Simulation summary

We ran PBEsol on HSE06 geometries on the C$_{\mathrm{O}}$-Y$_{\mathrm{Hf}}$ complex in monoclinic HfO$_{2}$ (charge +2, spin 1/2, on the O site with 3 Hf at a mean 2.08 Å, about C1 symmetry, nucleus: O with 4 Hf at 2.12 to 2.28 Å, 2.56 Å from the atom with the most spin) and found that its isotropic ¹⁷O hyperfine coupling a is -7.56 MHz, its axial ¹⁷O hyperfine coupling b (A∥ = a + 2b) is -2.68 MHz, its quadrupole coupling eQVzz/h of ¹⁷O is -1.06 MHz and its net spin on the atom (in its Voronoi cell) is 0.022 electrons.

When interstitial O near the a-HfO$_{2}$/a-InGaZnO$_{4}$ interface (depth 5.9 Å in a-InGaZnO$_{4}$ from interface 2, coordination: 1 In + 1 O + 1 Zn (q = 0), 1 Ga + 1 In + 1 Zn (q = -2)) is calculated with HSE06 (remark: one site in one model; its depth differs with its charge), the net spin moment (charge state -1) is 1 μB, the length of the O atom's shortest bond, to Ga (charge state -1) is 1.994 Å, the intrinsic atomic orbital (IAO) charge of the O atom (charge state -1) is -0.68 e and the largest Hirshfeld spin of one atom, on O (charge state -1) is 0.53 μB.

We ran r²SCAN+rVV10 on α-PbO2-type TiO2 with 2 In for Ti and 1 Mo for Ti in 16 formula units (lowest arrangement found, stress-free) (remark: this method missed its lab check; the rutile cell can't hold a distortion that may lower it; these methods wrongly put other TiO2 phases below rutile; the α-PbO2-type cell's phonons weren't tested) and found that its energy relative to the rutile phase is -49.9 meV per formula unit.

When an S vacancy with added H near the interface of amorphous Al2O3 on monolayer MoS2 (1.5 Å into the monolayer MoS2 from interface 1) is calculated with r²SCAN+rVV10 (remark: one site in one model; not checked against measurements), the binding energy (positive if bound) relative to a free H atom (charge 0 before and after) is 2.70 eV, the binding energy (positive if bound) relative to a free H atom (charge -2 before and after) is 2.56 eV and the binding energy (positive if bound) relative to a free H atom (Fermi level at mid-gap of monolayer MoS2) is 2.70 eV.